rev-vdW-DF2 run on CN adsorbed on Ru(10-15) (remark: this method missed its lab check) finished: ΔE_form with CH4, NH3 and H2 gases as the energy reference = 0.75 eV
r2SCAN run on fluorine substituting for oxygen in amorphous indium gallium zinc oxide (In:Ga:Zn = 3:2:1), for E_F at the conduction band minimum and ½F2 and ½O2 reservoirs, at the oxygen site formerly bound to gallium at 1.85 and 1.97 Å and indium at 2.25 and 2.63 Å (remark: a learned potential made the glass; not checked against measurements; one site in one model; in a larger cell the conduction band may take its electrons) finished: defect formation energy, q = -1 = 0.98 eV
r2SCAN run on V_O near the Al2O3/Al0.25Ga0.75N(0001) interface, 1.1 Å deep in a-Al2O3 on N-face Al0.25Ga0.75N (000-1), interface 2, 3 Al neighbours, Fermi level at the Al0.25Ga0.75N valence-band maximum, chemical potential from the O2 molecule (remark: one site in one model; the defect moves or rebonds away from this site; not checked against measurements) finished: formation energy (q = +1) = 5.11 eV, formation energy (q = 0) = 6.07 eV, formation energy (q = -1) = 9.38 eV
optB88-vdW//rev-vdW-DF2 run on Zr(N(CH3)2) adsorbed on Si-terminated ZrSi2(021) (axes c < a < b) (remark: the same calculation in rev-vdW-DF2 missed its lab check) finished: energy of formation from Zr(s), CH4(g), NH3(g) and H2(g) = -0.07 eV
DD-PBE0 run on molecule of O2 occupying an interstice of a low-density amorphous InGaZnO4 network (mass density 5.53 g/cm³), void-adjacent site where it sits as triplet O2 in charge state 0, neither O bonded to a metal, E_F at the CBM, relative to O2 gas (remark: a learned potential made the glass; not checked against measurements, and a related check on crystals missed; without dispersion; one site in one model) finished: defect formation energy, q = 0 = 0.24 eV, defect formation energy, q = -1 = -0.37 eV, defect formation energy, q = -2 = -0.62 eV
r²SCAN+rVV10//rev-vdW-DF2 run on Al(N(CH3)2)I surface species on Al3Ta(110) cut so that Al forms the outermost layer (remark: the same calculation in rev-vdW-DF2 missed its lab check) finished: formation energy E_f with respect to solid aluminum and gaseous CH4, NH3, HI and H2 = -1.10 eV
rev-vdW-DF2 run on CH3CH(CH3)NCHCHNC(CH3)CH3 on Ni/Si-terminated NiSi(111) (remark: this method missed its lab check; the surface itself rearranges) finished: ΔE_form with CH4, NH3 and H2 gases as the energy reference = 5.61 eV
optB88-vdW//rev-vdW-DF2 run on Ti(CH3CH(CH3)O)3(NH) adsorbed on N/Ti-terminated TiN(100) (remark: the same calculation in rev-vdW-DF2 missed its lab check) finished: formation energy E_f with respect to solid titanium and gaseous CH4, H2O, NH3 and H2 = -1.27 eV